FeRuB2 (space group Imm2) by DFT-r2SCAN → lowest zone-centre optic mode frequency (negative when imaginary) 228.8 1/cm
PdRhO2 delafossite by DFT-r2SCAN → cell volume per atom 12.0 A^3/atom
ZnAg2GeTe4 (space group I-4) by PET-OMat-S (machine-learned potential) (remark: without LO-TO splitting) → maximum zone-center phonon frequency (no LO-TO splitting) 202 1/cm
TaGeAs (space group I4mm) by DFT-PBEsol → compression modulus 158 GPa